Simulation summary

compound & symmetry & functional & result \\
\hline
gamma1-Cr$_{5}$Al$_{8}$ & - & DFT (r2SCAN) & NN Cr–Al separation 2.59 Å \\
YPd$_{8}$Ga$_{4}$ & I4/mmm & DFT (r2SCAN) & 450 nm reflectance 55 %; 550 nm reflectance 55 %; 633 nm reflectance 58 %; 650 nm reflectance 58 % \\